crystal  method  remark  k$_{hop}$,2 per path, second-easiest direction (T = 25 °C) [s⁻¹]  k$_{hop}$,2 per path, second-easiest direction (T = 100 °C) [s⁻¹]  k$_{hop}$,2 per path, second-easiest direction (T = 250 °C) [s⁻¹]  k$_{hop}$,2 per path, second-easiest direction (T = 400 °C) [s⁻¹]
Ta monomer on W(100)  transition-state theory on r²SCAN+rVV10  this method missed its lab check on barriers; the slab's magnetism may be an artefact  8.1e-18  7e-12  4.1e-05  0.23
single vanadium adatom on a bare AlN(10$\bar{1}$0) surface  transition-state theory on rev-vdW-DF2 with r²SCAN+rVV10's prefactor  the same calculation in r2SCAN+rVV10 missed its lab check on barriers; assumes that the spin changes freely along the path  6.5e-23  8.6e-16  1.1e-07  0.0036
Ge_1 on clean InP(110)  transition-state theory on PBEsol with r²SCAN+rVV10's prefactor  the same calculation in r2SCAN+rVV10 missed its lab check on barriers; the prefactor is assumed, and may be tenfold off  4.0  970  510000  1.6e+07
one Al adatom on the Cu(110) surface biaxially compressed by 1.5%  transition-state theory on PBEsol with r²SCAN+rVV10's prefactor  not checked against measurements  1.1e-07  0.0010  35  11000
Sn monomer on Rh(110)  transition-state theory on r²SCAN+rVV10 with PBEsol's prefactor  this method missed its lab check on barriers; the slab's magnetism may be an artefact  3.1e-10  7.6e-06  0.76  450
Sb_1 on clean GaN(10$\bar{1}$0)  transition-state theory on PBEsol with r²SCAN+rVV10's prefactor  the same calculation in r2SCAN+rVV10 missed its lab check on barriers; the prefactor is assumed, and may be tenfold off  3.1e-15  7.8e-10  0.0012  3.0
Mn monomer on Ag(110)  transition-state theory on PBEsol with r²SCAN+rVV10's prefactor  the same calculation in r2SCAN+rVV10 missed its lab check on barriers  2.7e-07  0.0018  41  11000
isolated Al adatom on clean anatase TiO$_{2}$(101)  transition-state theory on PBEsol with r²SCAN+rVV10's prefactor  the same calculation in r2SCAN+rVV10 missed its lab check on barriers; the adatom is metastable, as it's lower once it enters or rearranges the surface; it lies within the top layers, so is no ordinary adatom  8.4e-27  8.5e-19  1.2e-09  0.00014